compound & symmetry & functional & result & experiment \\
\hline
Mo$_{3}$Co$_{3}$As$_{2}$P & P$\bar{6}$2m, hexagonal & DFT (PBE) & crystal density 9.13 g/cm3; signed distance to the hull of all other phases (positive above) 37 meV atom⁻¹; E$_{coh}$ 5.14 eV per atom; density of states at the Fermi level 0.76 per eV per atom & - \\
LiZrAu$_{2}$Sn$_{2}$ & I$\bar{4}$2d, tetragonal & r2SCAN meta-GGA & crystal density 9.12 g/cm3; E$_{coh}$ 3.97 eV per atom; density of states at the Fermi level 0.58 per eV per atom & - \\
Ba$_{3}$La$_{4}$Bi$_{6}$ & R3, rhombohedral & DFT (PBE) & crystal density 7.01 g/cm3; signed distance to the hull of all other phases (positive above) 131 meV atom⁻¹; E$_{coh}$ 3.80 eV per atom & - \\
Ba$_{2}$La$_{3}$As$_{4}$ & R$\bar{3}$m, rhombohedral & r2SCAN meta-GGA & crystal density 5.00 g/cm3; signed distance to the hull of all other phases (positive above) 31 meV atom⁻¹; E$_{coh}$ 4.61 eV per atom; density of states at the Fermi level 0.24 per eV per atom & - \\
CsTlO$_{2}$ & R$\bar{3}$m, rhombohedral & r2SCAN meta-GGA & crystal density 8.37 g/cm3; signed distance to the hull of all other phases (positive above) 26 meV atom⁻¹; E$_{coh}$ 3.16 eV per atom & - \\
Ca3CoNi7Cu & Cm & r2SCAN meta-GGA & crystal density 6.23 g/cm3; signed distance to the hull of all other phases (positive above) 45 meV atom⁻¹; E$_{coh}$ 4.02 eV per atom; density of states at the Fermi level 0.65 per eV per atom & - \\
Rb3NbSe2S2 & Fmm2 & r2SCAN+rVV10 & crystal density 3.53 g/cm3; signed distance to the hull of all other phases (positive above) 33 meV atom⁻¹; E$_{coh}$ 3.98 eV per atom & - \\
CsMnF4 & P4/mbm & r2SCAN+U & crystal density 4.42 g/cm3; signed distance to the hull of all other phases (positive above) 1 meV atom⁻¹ & - \\
Cs$_{2}$Sn$_{3}$Se$_{7}$ & P1, triclinic & r2SCAN+rVV10 & crystal density 4.81 g/cm3; signed distance to the hull of all other phases (positive above) 36 meV atom⁻¹; E$_{coh}$ 3.32 eV per atom & Cs2Sn3Se7 (monoclinic, C2/c): density 3.6 g/cm³ (single crystal, X-ray density) \\
SrB2S4 & R-3 & r2SCAN meta-GGA & crystal density 2.49 g/cm3; signed distance to the hull of all other phases (positive above) 13 meV atom⁻¹; E$_{coh}$ 4.80 eV per atom & - \\
TlAg$_{4}$CuSe$_{3}$ & P2, monoclinic & r2SCAN meta-GGA & crystal density 8.07 g/cm3; signed distance to the hull of all other phases (positive above) 31 meV atom⁻¹; E$_{coh}$ 2.96 eV per atom & - \\
Rb$_{2}$HfF$_{6}$ (rubidium hexafluorohafnate) & C2/c, monoclinic & r2SCAN meta-GGA & crystal density 5.46 g/cm3; E$_{coh}$ 5.16 eV per atom & - \\
YZnSn & P-6m2 & r2SCAN meta-GGA & crystal density 6.44 g/cm3; signed distance to the hull of all other phases (positive above) 69 meV atom⁻¹; E$_{coh}$ 3.57 eV per atom; density of states at the Fermi level 0.36 per eV per atom & - \\
LuOs$_{2}$In & Fm$\bar{3}$m, cubic & r2SCAN meta-GGA & crystal density 15.89 g/cm3; signed distance to the hull of all other phases (positive above) 517 meV atom⁻¹; E$_{coh}$ 5.57 eV per atom; density of states at the Fermi level 1.27 per eV per atom & - \\
Cs$_{3}$CoO$_{3}$I & P2$_{1}$/m, monoclinic & r2SCAN+U+rVV10 & crystal density 4.30 g/cm3; signed distance to the hull of all other phases (positive above) 86 meV atom⁻¹ & - \\
CsCl-type MgRh & Pm$\bar{3}$m, cubic & r2SCAN meta-GGA & crystal density 7.16 g/cm3; signed distance to the hull of all other phases (positive above) -75 meV atom⁻¹; E$_{coh}$ 4.04 eV per atom; density of states at the Fermi level 0.45 per eV per atom & - \\
YZrO$_{2}$N & Pna2$_{1}$, orthorhombic & r2SCAN meta-GGA & crystal density 5.75 g/cm3; E$_{coh}$ 7.13 eV per atom & - \\
Cs$_{5}$PtAu$_{3}$ & Aea2, orthorhombic & r2SCAN meta-GGA & crystal density 6.38 g/cm3; signed distance to the hull of all other phases (positive above) 31 meV atom⁻¹; E$_{coh}$ 2.42 eV per atom & - \\
K$_{2}$GdReH$_{6}$ & Fm$\bar{3}$m, cubic & r2SCAN meta-GGA & crystal density 5.47 g/cm3; signed distance to the hull of all other phases (positive above) 311 meV atom⁻¹; E$_{coh}$ 2.84 eV per atom & - \\
B4SeS3 & R-3m & r2SCAN meta-GGA & crystal density 2.99 g/cm3; signed distance to the hull of all other phases (positive above) 17 meV atom⁻¹; E$_{coh}$ 4.92 eV per atom & - \\
Li$_{4}$ZnS$_{3}$ & P3m1, trigonal & r2SCAN meta-GGA & crystal density 2.34 g/cm3; signed distance to the hull of all other phases (positive above) 100 meV atom⁻¹; E$_{coh}$ 3.35 eV per atom & - \\
Mg$_{2}$NiGa & Fm$\bar{3}$m, cubic & r2SCAN meta-GGA & crystal density 4.69 g/cm3; E$_{coh}$ 2.82 eV per atom; density of states at the Fermi level 0.39 per eV per atom & - \\
PbGa$_{2}$O$_{4}$ & Ama2, orthorhombic & DFT (PBE) & crystal density 6.14 g/cm3; E$_{coh}$ 4.60 eV per atom & - \\
Cu2GeSe3 & I-4m2 & r2SCAN meta-GGA & crystal density 5.49 g/cm3; signed distance to the hull of all other phases (positive above) 117 meV atom⁻¹; E$_{coh}$ 3.40 eV per atom; density of states at the Fermi level 0.48 per eV per atom & Cu2GeSe3 (diamond type): density 5.65 g/cm³ (calculated from lattice constant) \\